Relaxed structures from a DFT study of randomly placed Co atoms on Cu sites in CuAl2 (I4/mcm); 11.9 per 100 lattice sites, or 36% of the Cu sites

They can include metastable forms, forms that only their symmetry keeps from distorting, and reference structures, such as a clean host or a free molecule. Many lattices were held, and may come from another functional. Learned potentials proposed many of the starting structures, and made any amorphous part.

A periodic cell (140 Al, 25 Co and 45 Cu atoms), relaxed in PBEsol with the lattice free:
210
Lattice="-11.8424 -5.9114 4.7655 -5.9272 11.8393 -4.7594 -2.9744 -8.9417 -12.0332" pbc="T T T"
Co -8.868 2.948 -15.521
Al -8.03 -1.051 -14.373
Al -9.81 1.01 -14.395
Co -8.913 -3.016 -13.215
Cu -11.894 0.019 -13.245
Cu -8.861 2.977 -13.114
Al -10.895 -3.908 -12.088
Al -6.932 -2.105 -12.096
Al -3.856 -7.022 -12.02
Al -13.876 -5.038 -12.045
Al -8.017 -4.969 -12.029
Al -4.981 -3.979 -12.009
Al -16.835 -3.944 -12.011
Al -18.802 -2.048 -11.995
Al -12.793 -1.946 -11.969
Al -15.815 -0.961 -11.99
Al -9.887 -0.978 -12.04
Al -7.956 0.924 -11.993
Al -13.879 1.007 -11.96
Al -10.951 1.982 -11.938
Co -8.923 -8.954 -10.89
Cu -11.83 -5.971 -10.878
Cu -5.899 -0.031 -10.888
Cu -17.819 -5.974 -10.826
Cu -5.967 -5.985 -10.813
Cu -14.826 -2.989 -10.813
Cu -8.889 -2.943 -10.796
Co -11.872 0.014 -10.823
Cu -8.847 2.943 -10.759
Al -12.812 -9.887 -9.668
Al -10.804 -8.069 -9.66
Al -13.878 -6.924 -9.688
Al -9.805 -5 -9.669
Al -18.745 -3.88 -9.663
Al -12.77 -3.927 -9.674
Al -10.95 -1.937 -9.663
Al -13.848 -0.89 -9.665
Al -9.904 0.892 -9.652
Al -9.76 -10.842 -9.629
Al -7.001 -9.788 -9.631
Al -16.858 -8.019 -9.643
Al -4.902 -8.003 -9.627
Al -8.022 -7.036 -9.631
Al -15.767 -4.992 -9.624
Al -3.921 -5.02 -9.642
Al -6.855 -3.937 -9.617
Al -4.966 -1.973 -9.634
Al -16.864 -1.88 -9.598
Al -19.683 -0.964 -9.647
Al -7.858 -0.917 -9.594
Al -15.872 1 -9.581
Al -6.803 1.934 -9.571
Al -12.918 2 -9.633
Al -10.904 3.879 -9.566
Al -7.895 4.983 -9.562
Cu -11.823 -11.909 -8.503
Cu -14.801 -8.963 -8.456
Cu -11.828 -5.98 -8.52
Cu -17.802 -5.935 -8.472
Co -5.867 -0.052 -8.481
Co -8.913 -8.929 -8.412
Cu -5.928 -5.982 -8.423
Cu -8.917 -2.958 -8.447
Cu -14.8 -2.947 -8.437
Co -17.803 0.016 -8.402
Cu -11.882 0.029 -8.392
Co -14.864 2.932 -8.362
Cu -8.862 2.9 -8.383
Cu -5.95 5.911 -8.294
Al -12.731 -7.934 -7.252
Al -15.733 -6.882 -7.315
Al -7.962 -4.994 -7.271
Al -16.857 -3.885 -7.303
Al -6.787 -1.949 -7.252
Al -4.929 1.844 -7.253
Al -13.796 -10.955 -7.247
Al -10.819 -9.901 -7.224
Al -7.02 -7.998 -7.226
Al -9.856 -6.989 -7.227
Al -3.911 -6.852 -7.176
Al -13.782 -5.026 -7.23
Al -1.907 -4.957 -7.165
Al -10.935 -3.994 -7.24
Al -4.916 -3.927 -7.195
Al -12.801 -2.014 -7.232
Al -3.967 -0.997 -7.187
Al -15.886 -0.878 -7.194
Al -9.846 -0.91 -7.243
Al -7.769 0.837 -7.217
Al -13.917 0.999 -7.233
Al -16.837 1.93 -7.199
Al -10.917 2.029 -7.174
Al -12.906 3.876 -7.242
Al -9.819 4.935 -7.196
Al -7.979 6.927 -7.153
Al -18.661 -1.85 -7.145
Al -6.84 3.832 -7.126
Co -11.838 -11.866 -6.117
Cu -14.802 -8.884 -6.066
Co -11.8 -5.942 -6.097
Cu -14.818 -2.972 -6.061
Co -2.962 -2.969 -6.078
Cu -8.913 -2.94 -6.094
Co -8.943 -8.903 -5.993
Cu -5.973 -5.947 -6.018
Co -5.872 -0.063 -5.999
Cu -11.899 -0.004 -6.017
Cu -8.891 2.877 -5.977
Cu -11.888 5.885 -6.039
Cu -5.896 5.883 -5.956
Co -17.754 0.043 -5.9
Cu -14.813 2.954 -5.95
Cu -8.924 8.894 -5.886
Al -12.756 -9.972 -4.894
Al -13.687 -6.855 -4.896
Al -10.871 -7.863 -4.829
Al -8.01 -6.988 -4.828
Al -15.751 -4.983 -4.812
Al -9.937 -4.951 -4.82
Al -3.87 -4.867 -4.832
Al -12.788 -4.016 -4.85
Al -6.98 -3.924 -4.836
Al -16.778 -1.968 -4.807
Al -10.878 -1.985 -4.773
Al -4.9 -2.027 -4.826
Al -2.06 -1.104 -4.805
Al -7.831 -1.012 -4.833
Al -6.819 1.836 -4.827
Al -18.815 2.026 -4.826
Al -10.949 3.915 -4.781
Al -7.94 4.938 -4.806
Al -6.843 7.933 -4.764
Al -13.829 -1.023 -4.743
Al -9.902 0.865 -4.748
Al -3.968 0.896 -4.742
Al -15.801 0.978 -4.744
Al -12.851 1.931 -4.678
Al -4.944 3.819 -4.716
Al -16.752 3.864 -4.703
Al -13.851 4.911 -4.68
Al -9.9 6.818 -4.747
Cu -14.773 -8.902 -3.708
Co -8.907 -2.982 -3.704
Co -11.828 -5.937 -3.602
Cu -5.941 -5.929 -3.64
Co -14.815 -3.008 -3.65
Co -2.945 -2.986 -3.565
Co -11.854 -0.058 -3.589
Co -5.935 -0.089 -3.596
Cu -8.848 2.924 -3.598
Co -11.855 5.901 -3.61
Cu -5.936 5.9 -3.595
Co -14.825 2.933 -3.544
Co -3.001 2.902 -3.545
Cu -8.855 8.898 -3.543
Al -9.896 -6.953 -2.477
Al -13.769 -4.937 -2.521
Al -10.804 -3.943 -2.456
Al -4.924 -3.887 -2.455
Al -12.84 -2.051 -2.479
Al -6.999 -2.056 -2.47
Al -3.966 -1.044 -2.487
Al -7.885 0.88 -2.457
Al -4.967 1.909 -2.467
Al -9.895 4.982 -2.459
Al -12.851 -7.871 -2.45
Al -8.013 -4.879 -2.446
Al -1.005 -1.987 -2.366
Al -15.734 -1.081 -2.43
Al -9.862 -1.084 -2.441
Al -13.868 0.93 -2.434
Al -10.936 1.894 -2.426
Al -16.773 2.046 -2.365
Al -12.802 3.913 -2.439
Al -15.787 4.948 -2.354
Al -3.954 4.908 -2.362
Al -13.786 6.82 -2.433
Al -10.946 7.866 -2.445
Al -2.017 0.924 -2.342
Al -6.843 3.93 -2.325
Al -7.904 6.841 -2.327
Cu -11.849 -5.934 -1.194
Cu -14.824 -3.044 -1.227
Co -8.879 -2.972 -1.198
Cu -11.907 -0.082 -1.188
Cu -5.915 -0.063 -1.237
Cu -8.906 2.915 -1.225
Cu -11.831 5.931 -1.157
Cu -3.012 2.898 -1.131
Cu -14.778 2.956 -1.149
Al -9.79 -4.942 -0.085
Al -6.891 -3.96 -0.062
Al -10.862 -2.12 -0.059
Al -7.902 -1.023 -0.021
Al -1.884 -0.853 0.025
Al -15.733 0.936 0.01
Al -9.83 0.898 -0.024
Al -6.838 1.926 0
Al -12.79 1.985 0.019
Al -16.881 4.057 0.032
Al -12.912 -3.932 0.051
Al -4.998 -1.974 0.078
Al -13.927 -1.067 0.056
Al -3.979 0.882 0.063
Cu -11.848 -5.935 1.14
Cu -8.876 -2.985 1.209
Cu -11.858 -0.049 1.181
Al -10.907 -3.984 2.401
Al -12.864 -2.089 2.379
Co -11.836 -5.914 3.528

A periodic cell (140 Al, 25 Co and 45 Cu atoms), relaxed in PBEsol with the lattice free:
210
Lattice="-2.9976 -2.9605 -11.9321 -2.9632 -14.8073 2.3798 -14.8557 2.9652 2.3538" pbc="T T T"
Cu -8.963 -2.932 -10.758
Cu -5.973 -5.949 -10.734
Co -2.969 -2.928 -10.673
Al -9.955 -5.035 -9.675
Al -12.851 -4.016 -9.663
Al -4.92 -7.967 -9.607
Al -10.925 -7.935 -9.608
Al -6.907 -3.893 -9.557
Al -6.898 -15.751 -9.503
Al -7.943 -12.801 -9.547
Al -9.865 -10.839 -9.521
Al -6.931 -9.834 -9.478
Al -7.999 -6.916 -9.5
Al -3.856 -4.913 -9.539
Al -11.043 -1.988 -9.535
Al -4.923 -2.029 -9.53
Al -16.9 -1.912 -9.466
Al -13.892 -0.902 -9.526
Cu -11.945 -11.857 -8.391
Co -5.942 -11.8 -8.37
Co -14.895 -8.886 -8.436
Co -8.953 -8.857 -8.372
Cu -11.954 -5.972 -8.428
Co -17.817 -5.942 -8.384
Cu -5.885 -5.934 -8.368
Cu -14.837 -2.992 -8.384
Cu -8.949 -3.001 -8.378
Cu -8.928 -14.804 -8.32
Cu -2.934 -2.882 -8.265
Al -7.938 -10.868 -7.254
Al -15.854 -6.987 -7.257
Al -10.948 -15.745 -7.158
Al -12.927 -13.89 -7.182
Al -6.862 -13.769 -7.219
Al -9.888 -12.761 -7.179
Al -13.987 -10.754 -7.208
Al -4.948 -9.877 -7.151
Al -16.797 -9.821 -7.163
Al -10.916 -9.774 -7.23
Al -6.957 -7.986 -7.211
Al -18.825 -7.909 -7.231
Al -13.006 -7.928 -7.181
Al -9.945 -6.936 -7.187
Al -8.002 -5.007 -7.191
Al -16.833 -3.957 -7.184
Al -11.005 -4.01 -7.187
Al -12.875 -1.991 -7.185
Al -9.957 -0.907 -7.249
Al -18.806 -13.791 -7.061
Al -15.83 -12.797 -7.116
Al -19.811 -10.828 -7.129
Al -3.881 -6.941 -7.113
Al -13.911 -4.961 -7.117
Al -4.983 -3.896 -7.145
Al -6.882 -1.957 -7.132
Al -15.816 -0.95 -7.126
Co -11.928 -5.988 -6.062
Co -14.876 -14.829 -6.015
Cu -8.871 -14.772 -5.992
Cu -5.953 -11.872 -5.957
Co -17.811 -11.792 -5.987
Cu -11.911 -11.819 -6.015
Co -14.901 -8.836 -5.977
Cu -17.801 -5.95 -5.998
Cu -5.952 -5.943 -6.005
Co -14.861 -2.96 -5.987
Cu -9.004 -2.949 -6.007
Cu -11.941 0.052 -6.007
Cu -8.912 -8.918 -5.946
Cu -2.958 -2.944 -5.919
Al -16.861 -13.795 -4.898
Al -13.977 -12.832 -4.893
Al -18.811 -9.821 -4.898
Al -10.007 -5.062 -4.862
Al -12.855 -4.011 -4.87
Al -10.895 -13.901 -4.772
Al -19.818 -12.77 -4.844
Al -9.905 -10.903 -4.801
Al -3.93 -10.904 -4.76
Al -15.837 -10.783 -4.829
Al -12.989 -9.799 -4.815
Al -4.954 -8.006 -4.833
Al -11.017 -7.883 -4.8
Al -13.89 -6.923 -4.81
Al -7.976 -6.865 -4.793
Al -15.838 -4.95 -4.776
Al -3.891 -4.973 -4.773
Al -6.924 -3.904 -4.842
Al -16.812 -2.029 -4.812
Al -11.01 -1.939 -4.773
Al -5.048 -1.944 -4.781
Al -13.9 -0.985 -4.808
Al -7.968 -0.895 -4.84
Al -6.932 -15.676 -4.697
Al -4.908 -13.812 -4.672
Al -7.943 -12.803 -4.674
Al -6.88 -9.908 -4.71
Al -16.79 -7.916 -4.726
Al -15.767 1.057 -4.704
Cu -11.97 -11.874 -3.656
Co -8.948 -14.79 -3.576
Co -5.921 -11.855 -3.563
Cu -17.825 -11.814 -3.618
Co -14.877 -8.91 -3.564
Cu -8.939 -8.886 -3.584
Co -17.842 -5.955 -3.607
Co -11.923 -5.94 -3.645
Cu -5.928 -5.931 -3.649
Cu -14.832 -2.96 -3.579
Cu -8.941 -2.98 -3.648
Cu -3.006 -2.931 -3.555
Co -11.948 0.002 -3.626
Cu -2.963 -8.905 -3.535
Al -6.925 -13.853 -2.462
Al -12.888 -7.912 -2.526
Al -15.858 -6.909 -2.465
Al -9.951 -6.842 -2.483
Al -13.864 -5.033 -2.485
Al -11.024 -3.988 -2.531
Al -9.947 -12.803 -2.423
Al -3.9 -12.841 -2.404
Al -7.921 -10.951 -2.416
Al -13.903 -10.864 -2.415
Al -16.802 -9.883 -2.377
Al -11.001 -9.897 -2.362
Al -5.019 -9.91 -2.416
Al -6.854 -7.891 -2.381
Al -3.963 -6.82 -2.367
Al -7.925 -5.034 -2.416
Al -2 -4.961 -2.383
Al -16.906 -3.99 -2.433
Al -5.044 -3.926 -2.359
Al -6.951 -1.99 -2.436
Al -12.796 -1.895 -2.389
Al -0.915 -1.924 -2.389
Al -15.796 -0.93 -2.378
Al -10.007 -0.897 -2.432
Al -3.915 -0.911 -2.371
Al -13.865 1.017 -2.376
Al -4.873 -15.662 -2.343
Al -12.932 -13.823 -2.342
Al -15.87 -12.823 -2.319
Cu -8.998 -2.994 -1.301
Cu -8.905 -14.752 -1.174
Cu -5.927 -11.89 -1.19
Co -17.775 -11.816 -1.198
Co -11.934 -11.848 -1.231
Cu -8.918 -8.902 -1.22
Cu -2.996 -8.881 -1.186
Cu -14.829 -8.842 -1.191
Cu -11.917 -5.967 -1.249
Co -5.947 -5.898 -1.226
Cu -14.834 -3.003 -1.24
Cu -2.912 -2.918 -1.167
Co -11.902 0.014 -1.19
Cu -5.989 -0.008 -1.194
Al -10.992 -13.827 -0.07
Al -13.932 -12.859 -0.063
Al -9.923 -10.963 -0.097
Al -5.025 -7.878 -0.088
Al -7.912 -6.844 -0.091
Al -3.961 -5.005 -0.067
Al -6.947 -3.936 -0.079
Al -10.95 -1.986 -0.05
Al -13.855 -0.902 -0.066
Al -9.958 0.919 -0.057
Al -4.911 -13.815 0.046
Al -12.875 -9.884 -0.015
Al -10.952 -7.893 0.007
Al -1.937 -6.824 0.025
Al -15.796 -4.989 -0.031
Al -9.916 -4.979 -0.007
Al -12.806 -3.984 -0.019
Al -4.996 -2.026 0.018
Al -8.035 -1.012 -0.013
Al -7.884 -12.754 0.082
Al -15.861 -10.877 0.052
Al -3.953 -10.937 0.069
Al -6.836 -9.892 0.052
Al -16.814 -7.964 0.053
Al -13.873 -6.9 0.066
Al -1.929 -0.904 0.098
Co -11.893 -5.925 1.126
Co -8.923 -3.014 1.103
Cu -14.822 -2.943 1.125
Cu -11.901 -11.874 1.172
Co -5.893 -11.853 1.228
Co -17.829 -11.807 1.214
Co -14.827 -8.888 1.177
Cu -8.884 -8.866 1.158
Cu -2.97 -8.863 1.16
Cu -5.915 -5.928 1.168
Cu -11.923 0.037 1.225
Al -15.825 -12.817 2.299
Al -7.896 -10.918 2.34
Al -13.947 -10.825 2.332
Al -16.81 -9.832 2.308
Al -10.938 -9.825 2.334
Al -12.844 -7.874 2.318
Al -15.773 -6.919 2.311
Al -9.958 -6.819 2.341
Al -10.922 -3.991 2.263
Al -6.838 -13.829 2.356
Al -9.88 -12.778 2.36
Al -13.85 -4.975 2.366
Al -12.866 -2.055 2.405
Al -15.717 -0.979 2.389
Cu -11.937 -11.827 3.51
Cu -17.742 -11.8 3.595
Cu -14.836 -8.866 3.58

A periodic cell (140 Al, 25 Co and 45 Cu atoms), relaxed in PBEsol with the lattice free:
210
Lattice="11.8323 -5.9262 0.0081 -2.9665 -8.9234 11.945 -2.9931 -8.9428 -11.9654" pbc="T T T"
Cu -2.976 -8.93 -10.696
Al 6.782 -13.85 -9.586
Al 3.914 -12.804 -9.608
Al 1.944 -10.934 -9.57
Al -0.931 -9.949 -9.508
Cu 2.957 -14.901 -8.4
Co -0.03 -11.936 -8.375
Cu 5.905 -11.845 -8.36
Cu 2.96 -8.921 -8.351
Cu 8.804 -14.855 -8.349
Al -1.054 -13.962 -7.21
Al 4.978 -13.932 -7.206
Al 1.939 -12.838 -7.249
Al 7.939 -12.803 -7.161
Al -2.013 -11.03 -7.223
Al 3.868 -10.948 -7.159
Al 0.875 -9.959 -7.213
Al -0.893 -7.917 -7.225
Al 6.812 -15.927 -7.148
Al 6.824 -9.824 -7.15
Co 5.89 -17.908 -6.012
Cu 2.928 -14.906 -6.033
Cu -0.029 -11.943 -5.961
Cu 5.905 -11.887 -5.99
Cu -2.941 -8.958 -6.019
Cu 2.931 -8.87 -6.007
Cu -0.006 -5.922 -5.959
Al 6.841 -19.856 -4.868
Al 7.881 -16.964 -4.865
Al 5.008 -15.919 -4.888
Al 1.93 -16.971 -4.782
Al -1.03 -15.885 -4.78
Al 0.902 -13.974 -4.821
Al 6.815 -13.937 -4.818
Al -2.059 -12.966 -4.802
Al 3.873 -12.842 -4.85
Al 1.991 -10.961 -4.793
Al 7.936 -10.912 -4.801
Al -0.964 -9.915 -4.786
Al 4.978 -9.843 -4.824
Al 0.902 -7.988 -4.811
Al -2.049 -6.912 -4.817
Al -0.913 -3.884 -4.799
Al 6.81 -7.897 -4.705
Al 3.916 -6.832 -4.713
Cu 2.999 -14.882 -3.681
Cu 5.937 -17.85 -3.57
Cu -3.048 -14.929 -3.578
Cu -0.053 -11.949 -3.576
Cu 5.902 -11.886 -3.613
Cu -2.984 -8.939 -3.647
Cu 2.935 -8.93 -3.644
Cu 8.896 -8.898 -3.601
Cu -0.051 -5.974 -3.606
Al 1.935 -18.759 -2.47
Al 4.92 -19.852 -2.41
Al -2.01 -16.893 -2.366
Al 3.875 -16.84 -2.393
Al 0.967 -15.847 -2.445
Al 6.897 -15.8 -2.394
Al 4.925 -13.892 -2.376
Al 2.036 -12.944 -2.42
Al 7.88 -12.867 -2.365
Al -2.1 -10.93 -2.376
Al 3.908 -10.901 -2.363
Al 0.991 -9.871 -2.396
Al -1.008 -7.974 -2.356
Al 4.919 -7.927 -2.387
Al 7.877 -6.908 -2.361
Al 3.924 -5.017 -2.395
Al 0.884 -3.986 -2.356
Al -5.024 -15.913 -2.33
Al -1.03 -13.996 -2.331
Al -3.91 -12.967 -2.338
Al 9.816 -10.898 -2.342
Al 6.875 -9.899 -2.342
Al 10.871 -7.846 -2.344
Al 1.965 -6.929 -2.344
Co 2.946 -14.917 -1.271
Co 2.96 -8.907 -1.258
Cu 2.857 -20.788 -1.235
Cu 0.014 -17.849 -1.174
Cu 5.858 -17.841 -1.213
Co -2.998 -14.927 -1.182
Co 8.835 -14.88 -1.216
Cu 0.017 -11.925 -1.215
Co 5.854 -11.891 -1.222
Co 8.855 -8.887 -1.213
Co -0.008 -5.981 -1.224
Cu 2.989 -2.925 -1.197
Cu 5.899 -5.931 -1.123
Al -3.997 -16.878 -0.057
Al 6.867 -13.883 -0.12
Al 3.903 -12.98 -0.074
Al -2.062 -12.928 -0.06
Al 7.863 -10.911 -0.095
Al -1.03 -9.859 -0.078
Al 1.01 -8.009 -0.051
Al -2 -6.948 -0.114
Al 1.971 -5.02 -0.081
Al -0.978 -3.968 -0.12
Al 4.884 -21.787 0.015
Al 6.837 -19.832 0.01
Al 1.977 -16.775 0.036
Al 7.874 -16.842 -0.009
Al -1.003 -15.842 0.022
Al 4.844 -15.832 0.035
Al 1.07 -13.964 -0.047
Al 2.043 -10.823 -0.028
Al 4.857 -9.88 -0.046
Al 6.914 -8.022 -0.005
Al 3.83 -7.042 0.042
Al 9.809 -6.921 -0.047
Al 4.973 -3.903 0.023
Al 0.901 -1.949 -0.007
Al 0.936 -19.812 0.107
Al -1.989 -18.761 0.05
Al 3.884 -18.822 0.064
Al 7.957 -4.91 0.076
Cu -0.018 -11.937 1.134
Cu -0.002 -5.95 1.143
Co 2.935 -20.812 1.18
Co -0.056 -17.803 1.221
Co 5.901 -17.813 1.178
Cu -2.996 -14.873 1.201
Co 2.948 -14.819 1.209
Cu 8.862 -14.812 1.192
Cu 5.875 -11.907 1.154
Co 2.918 -8.965 1.241
Cu 8.899 -8.993 1.206
Cu 5.885 -5.981 1.211
Cu 2.902 -2.983 1.164
Al 4.917 -19.807 2.291
Al 1.974 -18.792 2.314
Al 6.809 -15.859 2.316
Al 1.003 -15.818 2.348
Al 4.909 -8.025 2.343
Al -2.021 -16.841 2.408
Al 3.885 -16.787 2.364
Al 4.862 -13.871 2.44
Al 1.958 -12.923 2.422
Al -3.965 -12.834 2.377
Al 7.819 -12.801 2.408
Al -1.95 -10.965 2.39
Al 9.886 -11.011 2.426
Al 3.909 -10.923 2.398
Al 0.96 -9.95 2.375
Al 6.811 -9.945 2.434
Al 10.901 -7.971 2.406
Al -0.913 -7.919 2.386
Al 1.969 -6.964 2.373
Al 7.958 -6.921 2.368
Al 3.852 -4.957 2.422
Al -4.952 -15.79 2.467
Al -1.005 -13.869 2.476
Al 0.977 -3.989 2.468
Cu 8.856 -14.839 3.522
Co 0.008 -5.972 3.548
Cu 5.868 -17.816 3.603
Co 2.926 -14.867 3.608
Co -2.985 -14.839 3.58
Co -0.013 -11.874 3.579
Co 5.884 -11.903 3.595
Cu 8.883 -8.952 3.559
Cu 2.931 -8.918 3.625
Al 6.905 -19.834 4.747
Al -1.011 -15.759 4.742
Al 0.954 -13.857 4.729
Al 3.904 -12.867 4.726
Al -2.018 -12.833 4.711
Al 1.998 -16.783 4.751
Al 7.927 -16.783 4.809
Al 4.891 -15.749 4.759
Al 6.886 -13.856 4.773
Al 1.903 -10.958 4.777
Al 7.872 -10.954 4.787
Al 4.964 -9.966 4.769
Al -0.967 -9.909 4.76
Al 6.894 -8.04 4.8
Al 0.885 -7.864 4.796
Al -1.916 -6.912 4.786
Al 3.921 -6.912 4.773
Al -0.944 -4.049 4.806
Co -2.955 -8.887 5.879
Cu 5.884 -17.769 5.977
Cu 2.915 -14.813 6
Cu -0.026 -11.891 6.03
Cu 5.845 -11.932 6.035
Cu 2.93 -8.947 5.952
Co 0.021 -5.967 6.015
Al 6.982 -15.707 7.147
Al 6.937 -9.848 7.145
Al -1.062 -7.956 7.122
Al -0.981 -13.897 7.194
Al 7.979 -12.935 7.18
Al 3.824 -10.88 7.237
Al -2.08 -10.774 7.164
Al 4.898 -13.982 7.273
Al 2.026 -12.876 7.276
Al 0.964 -9.809 7.252
Co 2.926 -14.894 8.414
Cu -0.084 -11.86 8.395
Cu 5.933 -11.89 8.374
Co -2.959 -8.896 8.389
Co 2.943 -8.861 8.379
Al 3.846 -12.909 9.544
Al 2.039 -10.851 9.526
Al 6.942 -13.939 9.575
Al -1.078 -9.801 9.588
Co 8.828 -14.822 10.837
